Calculated properties

* TiHfPbSrO6 in I-4: MACE-MPA-0 (machine-learned potential) (remark: doubtful: the cell and its end members may not have kept one structure) excess enthalpy over a mechanical mixture of I4/m Sr2HfTiO6 and I4/m Pb2HfTiO6 -6.778 meV atom⁻¹